DFT results

compound & space group & system & theory & remark & result \\
\hline
La2NiZnO6 & C2/m & neutral H interstitial, 40-atom cell, from the pure elements & GGA-PBEsol & - & formation energy E_f 0.16 eV \\
ZrV2SnSe8 & C2 & sheet, 2 layers & HSE06+D3(BJ) & - & EA 5.35 eV \\
MnZrO3 & R3c & - & optB88-vdW & - & maximum site-projected spin moment 4.418 Bohr magnetons \\
CrPO5 & Cc & neutral P-on-Cr antisite defect, supercell of 28 atoms & r²SCAN & - & theoretical widest DOS gap near the Fermi level EF 1.361 eV; theoretical E_gap (HOMO-LUMO) 1.361 eV \\
Ca2Pt4CuSi3 & P-4m2 & neutral Cu-on-Pt antisite defect (site 3 of 3), supercell of 30 atoms & r²SCAN & - & average displacement of first-nearest-neighbor atoms away from the defect site -0.119 Å; maximum host-atom displacement 0.277 Å \\
K2LiScCl6 & I4/m & (100) slab, slab thickness = 3.4 Å & GGA-PBEsol & - & surface energy σ 0.34 J m-2 \\
Cd3Zn5O8 & Pm & - & r²SCAN & - & density 6.108 g/cc; mean nearest-neighbor separation 2.001 Å; lattice parameter a 5.798 Å; length of lattice vector b 3.333 Å; c 11.31 Å; ∠(a, c) of the conventional cell 99.96 deg \\
TiCo2NiSi2 & Pmn21 & neutral Ni-on-Ti antisite defect, 24-atom cell, chemical potentials of the pure elements & MACE-MPA-0 (machine-learned potential) & - & formation energy E_f 1.38 eV \\
manganese antimonate (MnSb2O6) & P-31m & (11-20) slab, slab thickness = 10.4 Å & r²SCAN & - & surface energy σ 1.48 J m-2 \\
sodium orthothioborate (Na3BS3) & C2/c & neutral vacant Na site (site 1 of 2), 28-atom cell, chemical potentials of the pure elements & HSE & doubtful: it includes the strain energy of another functional's geometry & formation energy E_f 3.29 eV \\
In7As5Sb2 & Immm & neutral native As interstitial, 28-atom cell, chemical potentials of the pure elements & HSE & doubtful: it includes the strain energy of another functional's geometry & formation energy E_f 0.17 eV \\
HgZnS2 & Pna21 & (010) slab, slab thickness = 11.9 Å & r2SCAN+SOC & doubtful: it includes the strain energy of another functional's geometry & surface energy σ 0.33 J m-2 \\
AgCu2Sn4 & R-3m & - & r²SCAN & - & enthalpy of formation 0.07 eV atom⁻¹ \\
Ti3InN & Cmmm & substitutional B impurity at the N site, 1 of 6 replaced & r²SCAN & - & energy of substitution 3.01 eV \\
Zr2Ni2P3 & P-1 & Pt substituting for Ni (site 1 of 2), 1 in 8 & rVV10 & doubtful: it includes the strain energy of another functional's geometry & energy of substitution 0.52 eV \\
Mn2FeC6N6 & P-31m & - & DD-r2SCANH & - & theoretical widest DOS gap near the Fermi level EF 5.271 eV; theoretical E_gap (HOMO-LUMO) 5.271 eV; maximum site-projected spin moment 4.537 Bohr magnetons \\